NaAuClI in Pmm2 by PBE+D3(BJ) => density 5.951 g/cm³, lattice constant a 4.549 Å, lattice constant b 5.086 Å, lattice constant c 4.610 Å, mean distance from the Na site to its 8 nearest neighbours 3.165 Å
As₂O₆Sr in P3̄1m by PBEsol => density 4.894 g/cm³, mean distance to the nearest neighbour 1.927 Å, lattice constant a 4.902 Å, lattice constant c 5.437 Å, mean distance from the Sr site to its 6 nearest neighbours 2.510 Å [measured: a = 4.85, c = 5.41 Å (PbSb2O6 type)]
Al₆Te₇ in P2₁/m by PBE => density 4.972 g/cm³, mean distance to the nearest neighbour 2.758 Å, lattice constant a 9.536 Å, lattice constant b 4.182 Å, lattice constant c 17.91 Å, β of the conventional cell 99.29 °
Fe2Pt3Mn3 in P4mm by PBEsol (remark: doubtful) => density 14.22 g/cm³, mean distance to the nearest neighbour 2.530 Å, lattice constant a 3.691 Å, lattice constant c 7.385 Å, mean distance from the Mn site to its 12 nearest neighbours 2.559 Å